Computed values

Compound  Space group  System  lab value  Theory  Computed bandgap [eV]
Al2PSb  P3m1  -  -  PBEsol0  1.32
CsTlAs2F12  P-1  (001) biaxial strain, ε = -1.2%  -  GGA-PBE  4.71
anatase-type SnO2  -  -  SnO2 (P42/mnm): band gap = 3.6 eV (n-type)  GW (G0W0@PBE)  3.25
Sn2GeC  I2_12_12_1  (001) biaxial strain, ε = +3.6%  -  RPBE  0.00
InGaSe2  R3m  -  -  HSE06@PBE  0.95
CsKMgSe2  P-4m2  -  -  LDA  1.42
HfZrSi2O8  Immm  -  -  LAK  2.33
HgIn2Te4  Ama2  -  HgIn2Te4 (defect chalcopyrite, I-4): band gap = 0.86 eV (298 K, structure assignment uncertain)  r²SCAN  0.56